Computed values

DFT-HSE06 run on calcium iron carbide (CaFeC) (space group P4/nmm), (101) slab, t_film = 12.6 Å (remark: doubtful: it includes the strain energy of another functional's geometry) finished: surface energy = 1.3 J/m2